{"compound": "alpha-Al2O3", "system": "Al-site Ca (Ca_Al), charge +2, spin 3/2, about C3 symmetry, nucleus: Al with 6 O at 1.80 to 2.04 Å, 2.0 Å from the atom with the most spin, mean of 3 alike", "method": "DD-PBE0 on HSE06 geometries", "remark": "the ground state is unsure", "quadrupole coupling eQVzz/h of ²⁷Al [MHz]": 5.40, "net spin on the atom (in its Voronoi cell) [electrons]": -0.008}
{"compound": "aluminum nitride (AlN)", "system": "Ti–C complex (Ti_Al–C_N), charge +1, spin 1/2, about C3v symmetry, nucleus: Al with 4 N at 1.89 to 1.90 Å, 4.32 Å from the atom with the most spin, mean of 6 alike", "method": "DD-PBE0 on HSE06 geometries", "remark": "the sign means little, as η is near 1", "quadrupole coupling eQVzz/h of ²⁷Al [MHz]": 1.20}